the reaction Mo((CH3)3CN)2(C2H5)Cl* + H* → Mo((CH3)3CN)2Cl* + C2H6* on Mo(110) was studied in rev-vdW-DF2 (remark: this method missed its lab check; a bond is so stretched that an adsorbate may be little more than its pieces; the barrier may be far too high, as the path may not begin at the reactant's lowest pose), where its activation energy Ea (reference: reactants adsorbed separately) equals 1.08 eV.
*CHCHCHCHC + *O → *CHCCHCHC + *OH on Ru(10-11) was studied in rev-vdW-DF2 (remark: this method missed its lab check), where its activation energy Ea (reference: reactants adsorbed separately) equals 1.70 eV.